amorphous SiO2 bearing 4.1 OH groups per square nanometer, O atom (in C2F3O2; bonded to C; accepting an H bond from O) of the adsorbed product of the step OH* + CF3COOH → O2CCF3* + H2O, adsorbate coverage of 0.69 per nm²
functional: r²SCAN on r²SCAN+rVV10 geometries
remark: one small patch, and a learned potential made the glass; the surface is metastable, as it has a lower form; the product may have lower forms
net Bader charge of the oxygen atom in the ground state: -1.18 e
q_Bader(O) with the core hole (hole charge included): -0.66 e
screening electrons gained by the adsorbate with the core hole (Bader count, which overstates charge transfer): 0.12